Calculated properties

Sb4Se3SI4 (Pm, #6) | DFT (LDA) (remark: doubtful: it includes the strain energy of another functional's geometry) | enthalpy of mixing ΔH_mix from the Pnma end members SbSeI and SbSI 2.182 meV atom⁻¹